{"formula": "cubic GeS8V4", "xc": "r²SCAN", "⟨V_Bader⟩(Ge) [Å^3]": 14.0, "⟨V_Bader⟩(V) [Å^3]": 9.4, "⟨V_Bader⟩(S) [Å^3]": 22.9}
{"formula": "MgAu(SeO3)2", "sg": "C2/m", "xc": "r²SCAN", "5d-projected electron count per Au site in the occupied bands": 9.2, "mean energy of the filled gold 5d states measured from the valence band edge [eV]": -3.63, "4p-projected electron count per Se site in the occupied bands": 2.1, "mean energy of the filled selenium 4p states measured from the valence band edge [eV]": -5.91, "2p-projected electron count per O site in the occupied bands": 4.9, "mean energy of the filled oxygen 2p states measured from the valence band edge [eV]": -3.89}
{"formula": "Ca3Pd2Pt", "sg": "Cmmm", "xc": "r²SCAN", "4d-projected electron count per Pd site in the occupied bands": 9.7, "Pd 4d-band center vs. E_F (occupied states) [eV]": -2.60, "5d-projected electron count per Pt site in the occupied bands": 9.5, "Pt 5d-band center vs. E_F (occupied states) [eV]": -2.73}
{"formula": "La3Sb3Sr", "sg": "P213", "xc": "r2SCAN+rVV10", "electric field gradient V_zz at Sr [×10²¹ V/m²]": -2.19, "(V_xx − V_yy)/V_zz at the Sr site": 0.00, "magnitude of the Sr quadrupole coupling constant [MHz]": 16.2, "maximum strontium nuclear quadrupole resonance (NQR) frequency [MHz]": 2.69, "electric field gradient V_zz at Sb [×10²¹ V/m²]": 6.96, "(V_xx − V_yy)/V_zz at the Sb site": 0.14}
{"formula": "HfMg3Pt12", "sg": "P4/mmm", "xc": "r²SCAN", "ΔH_f [eV atom⁻¹]": -0.77}
{"formula": "AgLaS3Sr", "sg": "Pnma", "xc": "r2SCAN+rVV10", "cell volume per atom [Å^3/atom]": 25.2}
{"formula": "LaCu5Si3", "sg": "Cmcm", "xc": "r²SCAN", "ρλ product along the least favorable axis [×10⁻¹⁶ Ω m²]": 27.3}
{"formula": "Ca4Mn2O7", "sg": "Cmce", "xc": "r²SCAN", "Néel temperature [K]": 206, "magnetic transition temperature (MFA) [K]": 402, "Curie-Weiss temperature θ_CW [K]": -411, "magnon bandwidth [meV]": 63, "largest spin-wave velocity [km/s]": 25, "slowest spin-wave velocity v_sw [km/s]": 4.9}
{"formula": "F5Mn4O3", "sg": "Imm2", "xc": "r2SCAN+U", "log-log slope of magnetic moment versus volume": 0.21, "bulk modulus [GPa]": 118}
{"formula": "BrCu2Te", "sg": "P4mm", "xc": "r2SCAN+rVV10", "unscreened free-electron (Drude) plasma energy [eV]": 3.65, "unscreened plasma energy (minimum over polarisation directions) [eV]": 0.45, "energy of the lowest-lying plasmon [eV]": 16.48, "solar absorptance of an opaque sample [%]": 62, "visible transmittance T_vis at a film thickness of 10 nm [%]": 80, "hyperbolic spectral bandwidth Δ(ħω) [eV]": 1.12}
{"formula": "AlRh2", "sg": "Pnma", "xc": "r²SCAN", "volume-normalized absorption cross section of a small nanosphere in water (400–700 nm) [μm²/μm³]": 13, "volume-normalized absorption cross section of a small nanosphere in water (700–1350 nm) [μm²/μm³]": 3.3}
{"formula": "As2CrNaO7", "sg": "C2", "xc": "r2SCAN+U", "theoretical minimum vertical gap between the valence and conduction bands [eV]": 3.08}